Calculations on Cl₂Po [P4/mmm] (relaxed from Pmmm) with HSE06 yield a stiffness matrix element C44 of -20.70 GPa and a relative energy vs. the P4/mmm polymorph of -1.39 meV per atom. With PBEsol, we obtain for Ti2Nb2WRu3 [P4mm] a stiffness matrix element C44 of 64.19 GPa, a ν (Hill average) of 0.345, a longitudinal sound speed in the polycrystalline material of 5.726 km s⁻¹, an isotropic aggregate VS of 2.782 km s⁻¹ and an elastic-constant Debye temperature TD of 376.2 K. Calculations on AlCo₂Cu₂PbTi₂ [P4̄m2] with SevenNet-l3i5 (machine-learned potential) yield a stiffness matrix element C44 of 48.12 GPa, a ν (Hill average) of 0.386, a longitudinal sound speed in the polycrystalline material of 4.552 km s⁻¹, an isotropic aggregate VS of 1.960 km s⁻¹ and an elastic-constant Debye temperature TD of 273.5 K. Calculations on the Cr-V-Co-Al compound CrVCo₄Al₂ [R3̄m] with PET-OMat-S (machine-learned potential) yield a stiffness matrix element C44 of 96.35 GPa, a ν (Hill average) of 0.269, a longitudinal sound speed in the polycrystalline material of 6.936 km s⁻¹, an isotropic aggregate VS of 3.899 km s⁻¹ and an elastic-constant Debye temperature TD of 568.3 K. Calculations on Cd₄HgSSe₄ [R3m] with PET-MAD-S 1.6 (machine-learned potential) yield a stiffness matrix element C44 of 12.97 GPa, a ν (Hill average) of 0.364, a longitudinal sound speed in the polycrystalline material of 3.456 km s⁻¹, an isotropic aggregate VS of 1.597 km s⁻¹ and an elastic-constant Debye temperature TD of 175.7 K. Calculations on barium yttrium rhenium phosphide (BaYRe₄P₄) [P4/mmm] (P = 3 GPa) with MACE-MPA-0 (machine-learned potential) yield a stiffness matrix element C44 of 51.05 GPa, a ν (Hill average) of 0.332, a longitudinal sound speed in the polycrystalline material of 4.175 km s⁻¹, an isotropic aggregate VS of 2.096 km s⁻¹ and an elastic-constant Debye temperature TD of 265.3 K. Calculations on plutonium germanide (PuGe₃) [Pm3̄m] with LDA (remark: not the ground state) yield a stiffness matrix element C44 of 69.05 GPa, a largest local spin magnetic moment μ_spin of 4.426 μB, a ν (Hill average) of 0.239, a longitudinal sound speed in the polycrystalline material of 4.105 km s⁻¹, an isotropic aggregate VS of 2.404 km s⁻¹ and an elastic-constant Debye temperature TD of 304.3 K. With MACE-MPA-0 (machine-learned potential), we obtain for vanadium cobalt nickel silicide (V₂CoNiSi₂) [P4̄m2] a stiffness matrix element C44 of 79.88 GPa, a ν (Hill average) of 0.331, a longitudinal sound speed in the polycrystalline material of 7.074 km s⁻¹, an isotropic aggregate VS of 3.558 km s⁻¹ and an elastic-constant Debye temperature TD of 496.9 K.